Computed values

With r2SCAN+rVV10, we obtain for Ba6TeSe2S3(100) surface (C2/m) (outermost layer Ba, subsurface BaSeS, from the bulk band edges) an E_vac − E_CBM of 2.13 eV.
With HSE06 hybrid DFT, we obtain for huntite-type CeSc3(BO3)4(10-11) surface (outermost layer O, subsurface O and B, from the bulk band edges) an E_vac − E_CBM of 1.62 eV.
With r2SCAN+rVV10, we obtain for the (211) surface of CsSH (I4/m) (ending in H over Cs2S2, H and H, from the bulk band edges) an E_vac − E_CBM of 0.76 eV.
Calculations on Gd2Ti2O7(110) surface (Cmc21) (outermost layer O, subsurface Ti, from the bulk band edges) with r2SCAN meta-GGA yield an E_vac − E_CBM of 3.11 eV.
With r2SCAN meta-GGA, we obtain for delafossite LuAgO2(0001) surface (R-3m) (outermost layer a half-occupied layer of Ag, subsurface O, from the bulk band edges) an E_vac − E_CBM of 1.74 eV.
With r2SCAN meta-GGA, we obtain for Al4SnO7(100) surface (Pmn21) (outermost layer SnO, subsurface AlO, from the bulk band edges) an E_vac − E_CBM of 2.17 eV.
Calculations on RuGa3(111) surface (P42/mnm) (outermost layer 2 Ga, subsurface Ru, from the bulk band edges) with HSE06 hybrid DFT yield an E_vac − E_CBM of 3.81 eV.
Calculations on Ba3CrO5(101) surface (I4/mcm) (outermost layer a half-occupied layer of O, subsurface O and Ba, from the bulk band edges) with r2SCAN+U yield an E_vac − E_CBM of 1.81 eV.